Simulation summary

| Formula | Theory | Energy relative to the starting structure [eV] |
|---|---|---|
| Si: silicon with 1 H added and 2 Si removed, in charge state −1, structure af26fe | PBEsol | 0.00 |